* trigonal ZrNb3V8 (P3m1), Fe substitutional on vanadium (site 2 of 4), 1-in-24 replacement: LDA (remark: doubtful: it includes the strain energy of another functional's geometry) ΔE_sub -0.93 eV
* β-TeO3, Sn substitutional on Te, 1-in-8 replacement: GGA-PBEsol ΔE_sub 1.55 eV
* bridgmanite (MgSiO3) (Pnma), H substitutional on O (4-fold site), 1-in-24 replacement: HSE ΔE_sub 7.21 eV
* rhombohedral Hf4NbC5 (R-3m), P substitutional on C (site 3 of 3), 1-in-20 replacement: r²SCAN ΔE_sub 0.98 eV